Simulation summary

Cu2 Hg1 S1 Se3 Sn1 (#39) was studied in DFT-PBEsol, where its heat of formation equals -0.2 eV atom⁻¹.
Within AM05, cubic WGa$_{12}$ (No. 204) is found to have a heat of formation of 0.0 eV atom⁻¹.
tetragonal In$_2$Ga$_2$PSb$_3$ (No. 99) was studied in hybrid DFT (HSE06) (remark: doubtful: it includes the strain energy of another functional's geometry), where its heat of formation equals 0.1 eV atom⁻¹.
hexagonal ZrTaGa$_4$ (No. 191) was studied in hybrid DFT (HSE06) (remark: doubtful: it includes the strain energy of another functional's geometry), where its heat of formation equals -0.2 eV atom⁻¹.
Sr3MnN3 (Cmcm) was studied in MACE-MPA-0 (machine-learned potential), where its heat of formation equals -0.7 eV atom⁻¹.
Within DFT (r2SCAN), orthorhombic Pt$_2$B (No. 58) is found to have a heat of formation of -0.3 eV atom⁻¹.
LaCoC2 (P41) was studied in optPBE-vdW (remark: doubtful: it includes the strain energy of another functional's geometry), where its heat of formation equals -0.4 eV atom⁻¹.
rhombohedral VP$_2$S$_6$ (No. 146) was studied in rev-vdW-DF2, where its heat of formation equals -0.5 eV atom⁻¹.
PdCuAsO (P4/nmm) was studied in DFT (r2SCAN) (remark: doubtful), where its heat of formation equals -0.4 eV atom⁻¹.
hexagonal Co$_6$TiSi$_4$ (No. 187) was studied in PET-OMat-S (machine-learned potential), where its heat of formation equals -0.6 eV atom⁻¹.
tetragonal Ca$_2$MgSi$_2$Se$_7$ (No. 113) was studied in DFT-PBEsol, where its heat of formation equals -1.0 eV atom⁻¹.
monoclinic CdPb$_2$Sn$_3$Te$_5$Se (No. 8) was studied in PET-MAD-S 1.6 (machine-learned potential), where its heat of formation equals -0.4 eV atom⁻¹.
rhombohedral CdMgSeTe (No. 160) was studied in PBEsol+D3(BJ), where its heat of formation equals -0.7 eV atom⁻¹.
Within DFT (LDA), cubic NaAu$_3$TiTe$_4$ (No. 215) (remark: doubtful: it includes the strain energy of another functional's geometry) is found to have a heat of formation of -0.4 eV atom⁻¹.
Within DFT (r2SCAN), tetragonal CsLiSn$_4$Cl$_{10}$ (No. 97) is found to have a heat of formation of -1.3 eV atom⁻¹.
Within DFT (r2SCAN), K2CaPbCl6 (Fm-3m) is found to have a heat of formation of -2.1 eV atom⁻¹.